Relaxed structures from a DFT study of the etch step (*NH)2(*O)Si(OH) + HCl(g) → (*NH)2SiCl(OH) + *OH (HCl breaking the Si-O back bond) on amorphous Si2N2O with 1.7 NH2, 3.4 OH and 3.4 NH per nm²

They can include metastable forms, forms that only their symmetry keeps from distorting, and reference structures, such as a clean host or a free molecule. Many lattices were held, and may come from another functional. Learned potentials proposed many of the starting structures, and made any amorphous part.

A slab (1 Cl, 25 H, 38 N, 18 O and 35 Si atoms), relaxed in r2SCAN+rVV10 with the first 43 atoms held:
117
Lattice="10.922 0 0 0.0679 10.7905 0 0 0 27.5" pbc="T T F"
H 0.708 9.594 6
H 10.115 7.177 6.79
N 0.896 10.101 6.853
H 7.609 5.787 6.981
H 4.85 7.588 7.139
H 3.106 3.447 7.18
H 0.412 4.178 7.151
H 6.426 8.573 7.28
H 3.903 5.499 7.486
H 7.761 3.693 7.649
O 9.733 1.228 7.785
H 4.053 0.94 7.923
N 7.094 8.241 7.956
Si 10.594 10.637 7.956
N 2.712 3.195 8.079
Si 4.576 6.609 8.206
Si 7.427 6.565 8.23
Si 10.137 7.73 8.165
N 9.49 9.339 8.226
N 7.232 0.273 8.261
Si 1.631 9.395 8.302
H 3.095 9.39 8.338
N 7.762 3.069 8.437
Si 1.142 3.917 8.402
H 6.286 0.528 8.525
Si 8.35 1.501 8.583
N 0.922 7.84 8.628
Si 3.59 1.934 8.909
Si 7.85 9.495 8.861
N 6.018 6.035 9.082
N 8.939 6.819 9.06
N 0.775 10.541 9.269
N 3.588 7.161 9.469
O 0.424 2.97 9.571
N 1.164 5.246 9.554
Si 1.85 6.815 9.665
O 4.874 2.335 9.835
O 2.588 1.441 10.069
Si 8.107 3.356 10.133
N 8.503 1.684 10.305
N 9.365 4.446 10.44
Si 9.002 6.091 10.548
Si 0.161 4.258 10.594
Si 1.465 0.432 10.609
N 7.645 9.659 10.608
Si 6.161 5.464 10.725
N 6.682 3.826 10.955
Si 3.831 7.173 11.186
Si 7.758 0.538 11.255
Si 5.561 2.568 11.301
O 10.342 6.601 11.287
O 2.456 10.021 11.263
N 7.52 6.312 11.365
N 2.101 7.246 11.35
O 4.79 5.883 11.496
N 0.468 1.042 11.907
N 6.254 1.104 11.971
Si 1.808 8.773 12.073
N 0.138 9.109 12.068
O 4.374 8.361 12.153
O 4.599 3.386 12.334
N 0.438 4.017 12.319
Si 7.953 9.207 12.319
Si 10.418 7.645 12.542
N 8.801 10.725 12.524
Si 10.468 10.615 12.68
Si 0.857 2.421 12.889
Si 7.995 6.406 13.005
N 8.82 7.908 12.957
N 2.464 2.283 13.429
N 6.623 9.303 13.404
Si 5.921 0.15 13.456
Si 3.775 3.303 13.696
Si 10.726 5.083 13.668
N 8.981 5.152 13.716
N 0.355 6.741 13.695
N 2.295 8.668 13.731
Si 3.973 8.958 13.677
N 4.298 10.664 13.751
N 6.826 6.405 14.213
O 10.911 2.132 14.273
O 10.717 10.466 14.304
Si 3.269 1.101 14.474
O 3.403 4.784 14.453
O 6.662 0.93 14.689
Si 6.448 8.053 14.696
O 6.85 3.64 14.767
Si 1.325 7.687 14.783
N 4.462 2.33 14.902
Si 7.688 5.032 14.944
N 4.779 8.202 14.957
N 0.571 4.534 15.106
H 4.221 5.078 15.108
Si 0.332 0.855 15.246
Si 6.123 2.306 15.382
H 0.321 3.595 15.391
N 2.014 0.637 15.535
H 4.3 7.482 15.488
H 10.714 9.106 15.509
Si 2.083 5.007 15.677
N 2.242 6.675 15.82
O 0.439 8.494 15.888
O 7.394 8.421 15.971
H 2.272 10.725 16.244
H 7.835 7.65 16.359
N 8.356 5.353 16.473
H 9.361 5.27 16.569
H 9.537 0.941 16.669
O 10.501 0.957 16.668
Cl 5.124 5.344 16.685
H 2.306 7.024 16.77
O 2.409 4.072 16.941
N 6.504 2.168 17.03
H 3.329 4.156 17.25
H 7.871 5.063 17.308
H 6.397 1.262 17.466
H 6.215 2.909 17.653

A slab (1 Cl, 25 H, 38 N, 18 O and 35 Si atoms), relaxed in r2SCAN+rVV10 with the first 43 atoms held:
117
Lattice="10.922 0 0 0.0679 10.7905 0 0 0 27.5" pbc="T T F"
H 0.708 9.594 6
H 10.115 7.177 6.79
N 0.896 10.101 6.853
H 7.609 5.787 6.981
H 4.85 7.588 7.139
H 3.106 3.447 7.18
H 0.412 4.178 7.151
H 6.426 8.573 7.28
H 3.903 5.499 7.486
H 7.761 3.693 7.649
O 9.733 1.228 7.785
H 4.053 0.94 7.923
N 7.094 8.241 7.956
Si 10.594 10.637 7.956
N 2.712 3.195 8.079
Si 4.576 6.609 8.206
Si 7.427 6.565 8.23
Si 10.137 7.73 8.165
N 9.49 9.339 8.226
N 7.232 0.273 8.261
Si 1.631 9.395 8.302
H 3.095 9.39 8.338
N 7.762 3.069 8.437
Si 1.142 3.917 8.402
H 6.286 0.528 8.525
Si 8.35 1.501 8.583
N 0.922 7.84 8.628
Si 3.59 1.934 8.909
Si 7.85 9.495 8.861
N 6.018 6.035 9.082
N 8.939 6.819 9.06
N 0.775 10.541 9.269
N 3.588 7.161 9.469
O 0.424 2.97 9.571
N 1.164 5.246 9.554
Si 1.85 6.815 9.665
O 4.874 2.335 9.835
O 2.588 1.441 10.069
Si 8.107 3.356 10.133
N 8.503 1.684 10.305
N 9.365 4.446 10.44
Si 9.002 6.091 10.548
Si 0.161 4.258 10.594
Si 1.458 0.442 10.613
N 7.651 9.652 10.612
Si 6.162 5.46 10.725
N 6.686 3.825 10.952
Si 3.831 7.207 11.179
Si 7.767 0.531 11.25
Si 5.58 2.542 11.28
O 10.331 6.621 11.289
N 2.103 7.264 11.346
O 2.441 10.033 11.288
N 7.516 6.311 11.374
O 4.797 5.912 11.512
N 0.446 1.054 11.899
N 6.269 1.089 11.96
Si 1.795 8.777 12.087
N 0.128 9.112 12.103
O 4.384 8.389 12.152
O 4.595 3.301 12.27
N 0.408 4.035 12.335
Si 7.949 9.22 12.333
N 8.799 10.731 12.53
Si 10.404 7.642 12.561
Si 10.464 10.63 12.687
Si 0.839 2.442 12.881
Si 7.977 6.418 13.019
N 8.804 7.915 12.972
N 2.444 2.306 13.375
H 4.069 5.516 13.368
N 6.627 9.35 13.439
Si 5.918 0.198 13.468
Si 3.72 3.409 13.608
Si 10.722 5.081 13.718
N 8.955 5.166 13.741
N 0.342 6.732 13.704
N 2.302 8.652 13.74
Si 3.967 8.994 13.677
N 4.3 10.7 13.788
O 3.459 4.976 13.892
O 10.892 2.174 14.265
N 6.83 6.454 14.262
O 10.696 10.515 14.317
Si 3.245 1.179 14.443
O 6.621 1.042 14.689
Si 6.436 8.102 14.709
Si 1.328 7.659 14.785
N 4.381 2.445 14.871
O 6.734 3.762 14.885
N 4.749 8.177 14.948
Si 7.692 5.071 14.979
Si 0.328 0.911 15.241
N 0.403 4.561 15.24
H 4.29 7.324 15.26
Si 6.007 2.386 15.388
H 10.763 9.177 15.386
N 2.006 0.686 15.514
H 0.045 3.655 15.515
O 0.409 8.523 15.825
N 2.16 6.636 15.889
O 7.325 8.509 16.018
H 2.272 10.749 16.194
Si 1.313 5.277 16.475
H 7.694 7.757 16.499
N 8.196 5.293 16.583
H 9.547 0.904 16.673
O 10.503 1.022 16.672
H 2.55 7.183 16.654
H 9.145 5.585 16.792
N 6.308 2.216 17.062
Cl 2.66 3.973 17.338
H 7.903 4.592 17.251
H 6.336 1.269 17.415
H 5.781 2.797 17.701
O 0.257 5.606 17.695
H 0.592 5.577 18.594

A slab (1 Cl, 25 H, 38 N, 18 O and 35 Si atoms), relaxed in r2SCAN+rVV10 with the first 43 atoms held:
117
Lattice="10.922 0 0 0.0679 10.7905 0 0 0 27.5" pbc="T T F"
H 0.708 9.594 6
H 10.115 7.177 6.79
N 0.896 10.101 6.853
H 7.609 5.787 6.981
H 4.85 7.588 7.139
H 3.106 3.447 7.18
H 0.412 4.178 7.151
H 6.426 8.573 7.28
H 3.903 5.499 7.486
H 7.761 3.693 7.649
O 9.733 1.228 7.785
H 4.053 0.94 7.923
N 7.094 8.241 7.956
Si 10.594 10.637 7.956
N 2.712 3.195 8.079
Si 4.576 6.609 8.206
Si 7.427 6.565 8.23
Si 10.137 7.73 8.165
N 9.49 9.339 8.226
N 7.232 0.273 8.261
Si 1.631 9.395 8.302
H 3.095 9.39 8.338
N 7.762 3.069 8.437
Si 1.142 3.917 8.402
H 6.286 0.528 8.525
Si 8.35 1.501 8.583
N 0.922 7.84 8.628
Si 3.59 1.934 8.909
Si 7.85 9.495 8.861
N 6.018 6.035 9.082
N 8.939 6.819 9.06
N 0.775 10.541 9.269
N 3.588 7.161 9.469
O 0.424 2.97 9.571
N 1.164 5.246 9.554
Si 1.85 6.815 9.665
O 4.874 2.335 9.835
O 2.588 1.441 10.069
Si 8.107 3.356 10.133
N 8.503 1.684 10.305
N 9.365 4.446 10.44
Si 9.002 6.091 10.548
Si 0.161 4.258 10.594
Si 1.458 0.439 10.607
N 7.652 9.656 10.614
Si 6.161 5.464 10.727
N 6.687 3.827 10.954
Si 3.834 7.176 11.19
Si 7.765 0.535 11.252
Si 5.571 2.561 11.287
O 10.338 6.603 11.293
N 2.103 7.254 11.349
O 2.451 10.034 11.27
N 7.521 6.309 11.383
O 4.793 5.886 11.497
N 0.43 1.04 11.882
N 6.264 1.103 11.96
O 4.39 8.372 12.149
Si 1.805 8.779 12.066
N 0.133 9.105 12.067
O 4.602 3.354 12.302
N 0.415 4.018 12.324
Si 7.954 9.215 12.331
Si 10.418 7.641 12.55
N 8.799 10.731 12.535
Si 10.465 10.61 12.674
Si 0.826 2.414 12.866
Si 7.988 6.416 13.027
N 8.819 7.914 12.969
N 2.444 2.231 13.329
N 6.633 9.348 13.435
Si 5.921 0.192 13.456
Si 3.675 3.373 13.594
Si 10.731 5.074 13.703
N 0.357 6.742 13.705
N 2.306 8.683 13.719
Si 3.985 8.982 13.667
N 8.972 5.158 13.756
N 4.305 10.696 13.757
O 3.161 4.828 14.073
O 10.895 2.144 14.263
N 6.848 6.456 14.273
O 10.73 10.461 14.299
Si 3.238 1.133 14.421
O 6.593 1.055 14.679
Si 6.447 8.105 14.723
Si 1.366 7.683 14.774
N 4.346 2.445 14.903
O 6.733 3.779 14.952
Si 7.706 5.086 14.998
N 4.776 8.231 14.963
Si 0.323 0.869 15.229
N 0.596 4.567 15.152
Si 6.006 2.388 15.412
Si 2.228 5.029 15.422
H 4.262 7.492 15.438
N 2.009 0.686 15.525
H 0.334 3.662 15.516
H 10.763 9.085 15.534
N 2.341 6.68 15.776
O 0.495 8.476 15.906
O 7.368 8.497 16.014
H 2.28 10.771 16.226
H 3.342 3.35 16.319
H 7.798 7.736 16.431
N 8.368 5.38 16.533
H 9.374 5.474 16.596
H 9.536 0.873 16.658
O 10.495 0.956 16.658
O 2.864 4.142 16.661
H 2.211 6.92 16.754
N 6.292 2.188 17.071
H 4.119 4.933 17.353
H 7.982 4.943 17.357
H 6.165 1.28 17.493
H 6.082 2.932 17.722
Cl 5.203 5.574 17.799

A slab (1 Cl, 25 H, 38 N, 18 O and 35 Si atoms), relaxed in r2SCAN+rVV10 with the first 43 atoms held:
117
Lattice="10.922 0 0 0.0679 10.7905 0 0 0 27.5" pbc="T T F"
H 0.708 9.594 6
H 10.115 7.177 6.79
N 0.896 10.101 6.853
H 7.609 5.787 6.981
H 4.85 7.588 7.139
H 3.106 3.447 7.18
H 0.412 4.178 7.151
H 6.426 8.573 7.28
H 3.903 5.499 7.486
H 7.761 3.693 7.649
O 9.733 1.228 7.785
H 4.053 0.94 7.923
N 7.094 8.241 7.956
Si 10.594 10.637 7.956
N 2.712 3.195 8.079
Si 4.576 6.609 8.206
Si 7.427 6.565 8.23
Si 10.137 7.73 8.165
N 9.49 9.339 8.226
N 7.232 0.273 8.261
Si 1.631 9.395 8.302
H 3.095 9.39 8.338
N 7.762 3.069 8.437
Si 1.142 3.917 8.402
H 6.286 0.528 8.525
Si 8.35 1.501 8.583
N 0.922 7.84 8.628
Si 3.59 1.934 8.909
Si 7.85 9.495 8.861
N 6.018 6.035 9.082
N 8.939 6.819 9.06
N 0.775 10.541 9.269
N 3.588 7.161 9.469
O 0.424 2.97 9.571
N 1.164 5.246 9.554
Si 1.85 6.815 9.665
O 4.874 2.335 9.835
O 2.588 1.441 10.069
Si 8.107 3.356 10.133
N 8.503 1.684 10.305
N 9.365 4.446 10.44
Si 9.002 6.091 10.548
Si 0.161 4.258 10.594
Si 1.463 0.436 10.612
N 7.659 9.664 10.611
Si 6.163 5.46 10.722
N 6.69 3.826 10.952
Si 3.833 7.16 11.191
Si 7.774 0.542 11.259
Si 5.571 2.56 11.285
O 10.334 6.617 11.289
N 2.099 7.243 11.349
O 2.45 10.024 11.278
N 7.514 6.321 11.377
O 4.799 5.88 11.486
N 0.457 1.035 11.908
N 6.274 1.107 11.967
O 4.388 8.366 12.141
Si 1.808 8.763 12.067
N 0.142 9.101 12.108
O 4.581 3.306 12.279
N 0.394 4.021 12.339
Si 7.958 9.222 12.313
N 8.811 10.733 12.537
Si 10.405 7.636 12.56
Si 10.476 10.614 12.7
Si 0.843 2.43 12.878
Si 7.97 6.43 13.023
N 8.808 7.924 12.967
Si 5.908 0.199 13.446
N 2.445 2.307 13.377
N 6.623 9.36 13.398
Si 3.711 3.438 13.618
Si 10.677 5.058 13.712
N 8.927 5.161 13.717
N 0.322 6.715 13.716
N 2.323 8.631 13.721
Si 3.989 8.98 13.657
N 4.296 10.691 13.778
O 3.467 5 13.854
O 10.886 2.135 14.257
N 6.868 6.497 14.312
O 10.715 10.464 14.34
Si 3.248 1.181 14.435
H 3.022 5.38 14.649
O 6.593 0.998 14.717
Si 1.387 7.608 14.734
Si 6.459 8.141 14.697
O 6.747 3.734 14.785
N 4.378 2.45 14.879
N 4.765 8.171 14.948
Si 7.673 5.062 14.978
H 4.41 7.229 15.089
Si 0.34 0.888 15.242
N 0.332 4.524 15.237
Si 6.018 2.395 15.362
N 2.016 0.667 15.51
H 0.054 3.582 15.475
H 10.892 9.133 15.453
N 2.206 6.461 15.752
O 0.54 8.46 15.867
O 7.374 8.603 15.972
H 7.541 9.55 16.002
H 2.295 10.725 16.18
H 2.802 6.917 16.44
Si 1.073 5.372 16.504
N 8.099 5.133 16.603
O 10.52 1.013 16.676
H 9.561 1.102 16.675
H 8.816 5.761 16.946
N 6.396 2.295 17.029
H 8.101 4.265 17.122
H 10.922 7.135 17.216
H 6.184 1.423 17.496
O 0.067 6.202 17.488
H 6.088 3.061 17.616
Cl 2.06 4.027 17.674

A slab (1 Cl, 25 H, 38 N, 18 O and 35 Si atoms), relaxed in r2SCAN+rVV10 with the first 43 atoms held:
117
Lattice="10.922 0 0 0.0679 10.7905 0 0 0 27.5" pbc="T T F"
H 0.708 9.594 6
H 10.115 7.177 6.79
N 0.896 10.101 6.853
H 7.609 5.787 6.981
H 4.85 7.588 7.139
H 3.106 3.447 7.18
H 0.412 4.178 7.151
H 6.426 8.573 7.28
H 3.903 5.499 7.486
H 7.761 3.693 7.649
O 9.733 1.228 7.785
H 4.053 0.94 7.923
N 7.094 8.241 7.956
Si 10.594 10.637 7.956
N 2.712 3.195 8.079
Si 4.576 6.609 8.206
Si 7.427 6.565 8.23
Si 10.137 7.73 8.165
N 9.49 9.339 8.226
N 7.232 0.273 8.261
Si 1.631 9.395 8.302
H 3.095 9.39 8.338
N 7.762 3.069 8.437
Si 1.142 3.917 8.402
H 6.286 0.528 8.525
Si 8.35 1.501 8.583
N 0.922 7.84 8.628
Si 3.59 1.934 8.909
Si 7.85 9.495 8.861
N 6.018 6.035 9.082
N 8.939 6.819 9.06
N 0.775 10.541 9.269
N 3.588 7.161 9.469
O 0.424 2.97 9.571
N 1.164 5.246 9.554
Si 1.85 6.815 9.665
O 4.874 2.335 9.835
O 2.588 1.441 10.069
Si 8.107 3.356 10.133
N 8.503 1.684 10.305
N 9.365 4.446 10.44
Si 9.002 6.091 10.548
Si 0.161 4.258 10.594
Si 1.462 0.437 10.611
N 7.646 9.66 10.606
Si 6.159 5.457 10.718
N 6.689 3.826 10.953
Si 7.764 0.541 11.25
Si 3.83 7.163 11.195
Si 5.569 2.559 11.285
O 10.316 6.595 11.339
O 2.443 10.019 11.279
N 7.51 6.32 11.365
N 2.096 7.235 11.352
O 4.798 5.883 11.485
N 0.451 1.04 11.893
N 6.266 1.104 11.955
Si 1.788 8.758 12.061
N 0.122 9.09 12.057
O 4.381 8.367 12.153
O 4.589 3.305 12.289
N 0.377 4.017 12.347
Si 7.948 9.231 12.311
N 8.802 10.735 12.523
Si 10.388 7.651 12.589
Si 10.47 10.609 12.674
Si 0.83 2.416 12.893
Si 7.95 6.434 13.006
N 8.784 7.931 12.982
N 2.439 2.315 13.386
N 6.62 9.374 13.407
Si 5.908 0.218 13.45
Si 3.704 3.445 13.619
Si 10.664 5.067 13.708
N 8.903 5.176 13.737
N 2.304 8.641 13.72
Si 3.967 9.002 13.659
O 3.465 5.011 13.846
N 0.284 6.749 13.781
N 4.298 10.708 13.785
O 10.897 2.078 14.275
N 6.812 6.5 14.265
O 10.717 10.408 14.278
Si 3.238 1.19 14.449
H 3.001 5.388 14.634
O 6.606 1.048 14.686
Si 6.422 8.151 14.677
Si 1.383 7.651 14.779
N 4.369 2.473 14.894
O 6.781 3.754 14.931
Si 7.649 5.123 14.981
N 4.738 8.185 14.957
H 4.383 7.238 15.059
Si 0.327 0.777 15.229
N 0.328 4.47 15.198
H 0.169 3.481 15.347
Si 6.001 2.39 15.4
N 2.016 0.626 15.503
N 2.192 6.429 15.747
H 8.138 8.962 15.835
O 0.72 8.617 15.934
O 7.278 8.567 16.019
H 2.299 10.624 16.102
H 2.801 6.852 16.445
Si 1.041 5.337 16.453
H 9.532 0.958 16.629
N 8.143 5.453 16.602
O 10.493 0.915 16.656
H 0.346 8.088 16.656
H 7.816 6.356 16.938
N 6.315 2.191 17.07
H 9.928 5.909 17.082
H 7.927 4.73 17.28
O 10.852 6.192 17.297
H 6.261 1.243 17.421
H 5.838 2.805 17.717
Cl 2.052 4.079 17.704

A slab (1 Cl, 25 H, 38 N, 18 O and 35 Si atoms), relaxed in r2SCAN+rVV10 with the first 43 atoms held:
117
Lattice="10.922 0 0 0.0679 10.7905 0 0 0 27.5" pbc="T T F"
H 0.708 9.594 6
H 10.115 7.177 6.79
N 0.896 10.101 6.853
H 7.608 5.787 6.981
H 4.85 7.588 7.139
H 3.106 3.447 7.18
H 0.412 4.178 7.15
H 6.426 8.573 7.28
H 3.903 5.499 7.486
H 7.761 3.693 7.649
O 9.733 1.228 7.785
H 4.053 0.94 7.923
N 7.094 8.241 7.956
Si 10.594 10.637 7.956
N 2.712 3.195 8.079
Si 4.576 6.609 8.206
Si 7.427 6.565 8.23
Si 10.137 7.73 8.165
N 9.49 9.339 8.226
N 7.232 0.273 8.261
Si 1.631 9.395 8.302
H 3.095 9.39 8.338
N 7.762 3.068 8.436
Si 1.142 3.917 8.402
H 6.286 0.528 8.525
Si 8.35 1.5 8.583
N 0.922 7.84 8.628
Si 3.59 1.934 8.909
Si 7.85 9.495 8.861
N 6.018 6.035 9.082
N 8.939 6.819 9.06
N 0.775 10.541 9.269
N 3.588 7.161 9.469
O 0.424 2.97 9.571
N 1.164 5.246 9.554
Si 1.85 6.815 9.665
O 4.874 2.335 9.835
O 2.588 1.441 10.069
Si 8.107 3.356 10.133
N 8.503 1.684 10.304
N 9.365 4.446 10.44
Si 9.002 6.091 10.548
Si 0.161 4.258 10.594
Si 1.461 0.438 10.61
N 7.656 9.662 10.616
Si 6.161 5.458 10.72
N 6.689 3.825 10.953
Si 3.836 7.168 11.192
Si 7.771 0.541 11.257
Si 5.572 2.556 11.286
O 10.333 6.612 11.294
N 2.1 7.246 11.349
O 2.448 10.027 11.278
N 7.514 6.318 11.369
O 4.801 5.887 11.487
N 0.452 1.038 11.903
N 6.271 1.102 11.963
O 4.389 8.377 12.142
Si 1.802 8.766 12.062
N 0.135 9.1 12.093
O 4.589 3.305 12.286
N 0.386 4.021 12.343
Si 7.955 9.231 12.33
N 8.81 10.739 12.536
Si 10.399 7.639 12.559
Si 10.474 10.614 12.692
Si 0.836 2.428 12.88
Si 7.958 6.433 13.013
N 8.803 7.924 12.968
N 2.441 2.307 13.369
N 6.636 9.378 13.439
Si 5.918 0.22 13.467
Si 3.7 3.446 13.611
Si 10.672 5.061 13.711
N 8.919 5.171 13.729
N 0.317 6.72 13.718
N 2.317 8.642 13.717
Si 3.985 8.998 13.656
O 3.441 5.01 13.827
N 4.302 10.707 13.794
O 10.885 2.13 14.262
N 6.835 6.497 14.275
O 10.729 10.454 14.325
Si 3.244 1.195 14.444
H 3.006 5.389 14.627
O 6.6 1.07 14.694
Si 1.384 7.618 14.729
Si 6.445 8.142 14.705
N 4.353 2.48 14.895
O 6.704 3.789 14.869
N 4.747 8.174 14.944
Si 7.662 5.095 14.98
H 4.396 7.225 15.043
Si 0.334 0.874 15.241
N 0.327 4.524 15.237
Si 5.987 2.417 15.391
N 2.013 0.683 15.52
H 0.071 3.572 15.461
H 10.879 9.13 15.464
N 2.206 6.467 15.744
O 0.536 8.459 15.871
O 7.33 8.58 16.01
H 2.301 10.764 16.211
H 2.817 6.918 16.423
Si 1.078 5.376 16.494
N 8.13 5.287 16.597
H 7.561 7.841 16.587
H 9.54 0.88 16.655
O 10.5 0.962 16.669
H 9.043 5.661 16.84
N 6.315 2.255 17.061
H 7.896 4.524 17.221
H 10.947 7.152 17.193
H 6.34 1.312 17.425
O 0.053 6.213 17.458
H 5.815 2.849 17.708
Cl 2.062 4.046 17.683

A slab (1 Cl, 25 H, 38 N, 18 O and 35 Si atoms), relaxed in r2SCAN+rVV10 with the first 43 atoms held:
117
Lattice="10.922 0 0 0.0679 10.7905 0 0 0 27.5" pbc="T T F"
H 0.708 9.594 6
H 10.115 7.177 6.79
N 0.896 10.101 6.853
H 7.609 5.787 6.981
H 4.85 7.588 7.139
H 3.106 3.447 7.18
H 0.412 4.178 7.151
H 6.426 8.573 7.28
H 3.903 5.499 7.486
H 7.761 3.693 7.649
O 9.733 1.228 7.785
H 4.053 0.94 7.923
N 7.094 8.241 7.956
Si 10.594 10.637 7.956
N 2.712 3.195 8.079
Si 4.576 6.609 8.206
Si 7.427 6.565 8.23
Si 10.137 7.73 8.165
N 9.49 9.339 8.226
N 7.232 0.273 8.261
Si 1.631 9.395 8.302
H 3.095 9.39 8.338
N 7.762 3.069 8.437
Si 1.142 3.917 8.402
H 6.286 0.528 8.525
Si 8.35 1.501 8.583
N 0.922 7.84 8.628
Si 3.59 1.934 8.909
Si 7.85 9.495 8.861
N 6.018 6.035 9.082
N 8.939 6.819 9.06
N 0.775 10.541 9.269
N 3.588 7.161 9.469
O 0.424 2.97 9.571
N 1.164 5.246 9.554
Si 1.85 6.815 9.665
O 4.874 2.335 9.835
O 2.588 1.441 10.069
Si 8.107 3.356 10.133
N 8.503 1.684 10.305
N 9.365 4.446 10.44
Si 9.002 6.091 10.548
Si 0.161 4.258 10.594
Si 1.458 0.44 10.608
N 7.649 9.662 10.614
Si 6.158 5.463 10.725
N 6.686 3.828 10.959
Si 3.828 7.175 11.191
Si 7.759 0.545 11.261
Si 5.552 2.574 11.301
O 10.332 6.607 11.294
N 2.097 7.256 11.346
O 2.45 10.031 11.266
N 7.522 6.312 11.376
O 4.798 5.895 11.498
N 0.435 1.042 11.886
N 6.262 1.117 11.986
Si 1.801 8.782 12.067
N 0.129 9.111 12.072
O 4.379 8.364 12.157
O 4.578 3.392 12.29
N 0.421 4.019 12.322
Si 7.957 9.216 12.322
N 8.794 10.732 12.539
Si 10.426 7.643 12.553
Si 10.464 10.62 12.682
Si 0.846 2.417 12.87
Si 8.008 6.427 13.003
N 8.825 7.919 12.975
N 2.459 2.233 13.335
N 6.627 9.317 13.415
Si 5.912 0.169 13.464
Si 3.693 3.375 13.627
Si 10.762 5.069 13.709
N 0.358 6.737 13.701
N 2.288 8.682 13.72
Si 3.961 8.97 13.673
N 8.981 5.159 13.756
N 4.301 10.669 13.755
O 3.184 4.808 14.162
N 6.831 6.421 14.227
O 10.902 2.151 14.259
O 10.717 10.48 14.311
Si 3.258 1.132 14.421
O 6.617 0.94 14.738
Si 6.413 8.065 14.677
N 4.426 2.387 14.829
Si 1.358 7.675 14.784
O 6.869 3.645 14.912
Si 7.652 5.037 14.876
N 4.762 8.207 14.964
Si 0.345 0.884 15.232
N 0.594 4.568 15.162
Si 6.029 2.312 15.418
H 4.253 7.464 15.447
N 2.022 0.669 15.512
H 0.365 3.646 15.502
Si 2.232 5.016 15.513
H 10.775 9.121 15.472
N 2.336 6.695 15.779
O 0.45 8.476 15.881
O 7.404 8.304 15.971
H 2.297 10.788 16.244
H 7.293 9.133 16.447
N 8.135 5.448 16.571
H 8.441 6.428 16.608
H 9.551 0.994 16.651
O 10.514 0.994 16.661
O 2.652 4.129 16.789
H 2.264 6.949 16.759
H 8.85 4.853 16.986
N 6.333 2.202 17.085
H 3.542 4.328 17.149
H 7.205 5.396 17.139
H 6.05 1.359 17.565
H 6.045 3.018 17.624
Cl 5.377 5.383 17.579

A slab (24 H, 38 N, 18 O and 35 Si atoms), relaxed in r2SCAN+rVV10 with the first 43 atoms held:
115
Lattice="10.922 0 0 0.0679 10.7905 0 0 0 27.5" pbc="T T F"
H 0.708 9.594 6
H 10.115 7.177 6.79
N 0.896 10.101 6.853
H 7.609 5.787 6.981
H 4.85 7.588 7.139
H 3.106 3.447 7.18
H 0.412 4.178 7.151
H 6.426 8.573 7.28
H 3.903 5.499 7.486
H 7.761 3.693 7.649
O 9.733 1.228 7.785
H 4.053 0.94 7.923
N 7.094 8.241 7.956
Si 10.594 10.637 7.956
N 2.712 3.195 8.079
Si 4.576 6.609 8.206
Si 7.427 6.565 8.23
Si 10.137 7.73 8.165
N 9.49 9.339 8.226
N 7.232 0.273 8.261
Si 1.631 9.395 8.302
H 3.095 9.39 8.338
N 7.762 3.069 8.437
Si 1.142 3.917 8.402
H 6.286 0.528 8.525
Si 8.35 1.501 8.583
N 0.922 7.84 8.628
Si 3.59 1.934 8.909
Si 7.85 9.495 8.861
N 6.018 6.035 9.082
N 8.939 6.819 9.06
N 0.775 10.541 9.269
N 3.588 7.161 9.469
O 0.424 2.97 9.571
N 1.164 5.246 9.554
Si 1.85 6.815 9.665
O 4.874 2.335 9.835
O 2.588 1.441 10.069
Si 8.107 3.356 10.133
N 8.503 1.684 10.305
N 9.365 4.446 10.44
Si 9.002 6.091 10.548
Si 0.161 4.258 10.594
Si 1.458 0.439 10.608
N 7.653 9.661 10.611
Si 6.164 5.466 10.729
N 6.687 3.829 10.954
Si 3.831 7.172 11.188
Si 7.768 0.539 11.258
Si 5.567 2.568 11.289
O 10.336 6.609 11.29
N 2.101 7.253 11.347
O 2.45 10.032 11.269
N 7.523 6.31 11.391
O 4.795 5.887 11.498
N 0.433 1.04 11.886
N 6.268 1.113 11.974
O 4.389 8.368 12.141
Si 1.803 8.778 12.066
N 0.133 9.108 12.072
O 4.59 3.364 12.29
N 0.418 4.022 12.321
Si 7.959 9.21 12.317
N 8.797 10.728 12.539
Si 10.423 7.64 12.553
Si 10.466 10.613 12.681
Si 0.829 2.422 12.865
Si 8.008 6.414 13.033
N 8.824 7.917 12.971
N 2.447 2.234 13.33
Si 5.912 0.172 13.443
N 6.624 9.33 13.401
Si 3.682 3.372 13.599
Si 10.74 5.074 13.716
N 0.361 6.742 13.705
N 2.305 8.674 13.717
Si 3.978 8.972 13.656
N 4.299 10.68 13.739
N 8.98 5.155 13.76
O 3.194 4.822 14.107
O 10.895 2.148 14.258
N 6.869 6.457 14.29
O 10.718 10.468 14.312
Si 3.242 1.126 14.405
O 6.586 0.962 14.725
Si 6.44 8.097 14.693
O 6.805 3.686 14.789
Si 1.374 7.667 14.779
N 4.378 2.412 14.87
Si 7.682 5.052 14.977
N 4.772 8.216 14.953
N 0.621 4.563 15.142
Si 0.334 0.88 15.225
Si 6.032 2.367 15.357
H 4.244 7.47 15.405
N 2.017 0.665 15.509
Si 2.253 5.007 15.463
H 10.785 9.085 15.524
H 0.335 3.69 15.556
N 2.357 6.675 15.78
O 0.516 8.483 15.907
O 7.39 8.472 15.977
H 7.41 9.409 16.197
H 2.276 10.705 16.166
H 3.379 3.389 16.441
H 9.55 1.058 16.643
N 8.051 5.219 16.617
O 10.511 0.997 16.659
O 2.819 4.135 16.711
H 2.209 6.91 16.756
H 8.509 6.07 16.915
N 6.366 2.314 17.03
H 8.371 4.421 17.146
H 6.262 3.177 17.549
H 6.014 1.542 17.58
